Within PBEsol, B2 TiFe ((001) in-plane biaxial strain of +3.6%, no out-of-plane cell relaxation) is found to have a lowest zone-center optical phonon frequency (negative if imaginary) of 212.1 cm-1.
RbKRhF₆ (F-43m) (uniaxial strain ∥ [001]: -1.5%) was studied in SevenNet-l3i5 (machine-learned potential), where its elastic strain energy equals 0.214 meV atom⁻¹ and its uniaxial stress (tension positive) equals -0.252 GPa.